Calculated properties

Within DFT-HSE06, Zr₃Ru₃Ir₃Al₂In (No. 44) is found to have an E_f of -1.02 eV atom⁻¹.
Hf3ZrN (Pm-3m) was studied in DFT-HSE06, where its E_f equals -0.71 eV atom⁻¹.
Within DFT-r2SCAN, CdNbCu4 (F-43m) is found to have an E_f of 0.11 eV atom⁻¹.
Ba₄Mg₂PdAuSn₄ (No. 44) was studied in rev-vdW-DF2 (remark: doubtful: it includes the strain energy of another functional's geometry), where its E_f equals -0.58 eV atom⁻¹.